optB86b-vdW run on antiparallel SnSe₂ homobilayer switching from AbC AcB to AbC BaC stacking by interlayer sliding, strain: -2% biaxial, stacking order: bottom → top, anions: uppercase (remark: not checked against measurements; sensitive to the choice of valence shells) finished: interlayer binding energy = 21.28 meV/Å^2, E_barrier for interlayer sliding = 21.08 meV per unit cell, interlayer sliding barrier per unit area = 1.727 meV/Å^2, critical shear stress for interlayer sliding = 402 MPa